Simulation summary

DFT-PBEsol gives (Mg, La) co-substituted perovskite BaTiO3 (1 Mg on Ti sites and 2 La on Ba sites per 8 formula units) (energetically preferred among the configurations studied, no residual stress, space group No. 8 (Cm), a ≤ b ≤ c (pseudocubic), monodomain at 0 K with strain held fixed) (remark: the same calculation in r2SCAN+rVV10 missed its lab check; a very soft mode makes the permittivity uncertain along one axis; functionals disagree on whether it's polar; the cell is polar, so this may be a frozen ferroelectric's response) a lowest principal static permittivity of 41.7, a middle principal static permittivity of 67.7 and a highest principal static permittivity of 520.